Computed values

- CoPtTaZn (I-4m2, no. 119): optB86b-vdW E_form -0.41 eV per atom
- ordered Sn0.25Ge0.125Si0.625 (P-42m, no. 111): rev-vdW-DF2 (remark: doubtful: it includes the strain energy of another functional's geometry) E_form 0.14 eV per atom
- AlGa2N2P (Imm2, no. 44): PBEsol+D3(BJ) (remark: doubtful: it includes the strain energy of another functional's geometry) E_form -0.55 eV per atom
- TiPdZnIn (F-43m): hybrid DFT (HSE06) E_form -0.42 eV per atom
- L21 Pd2SnTi: vdW-DF3-opt2 E_form -0.61 eV per atom
- O8Pt4Sr (R-3m, no. 166): hybrid DFT (HSE06) E_form -0.66 eV per atom
- Si6VWZr (Fmm2, no. 42): DFT (r2SCAN) E_form -0.28 eV per atom
- F6InNb (Fm-3m, no. 225): DFT (r2SCAN) E_form -3.01 eV per atom
- PdTe4Zr (P-3m1, no. 164): WC (remark: doubtful: it includes the strain energy of another functional's geometry) E_form -0.58 eV per atom
- Y2S3 (yttrium sulfide) (P-3m1, no. 164): RPA@r2SCAN (remark: doubtful: it includes the strain energy of another functional's geometry) E_form -2.38 eV per atom [observed: Y2S3 (P21/m): formation enthalpy = -1180 kJ/mol (298 K)]
- CuIrMgSc (F-43m, no. 216): hybrid DFT (HSE06) E_form -0.56 eV per atom
- La4Y2SnSiC2 (I4/mmm): hybrid DFT (HSE06) E_form -0.51 eV per atom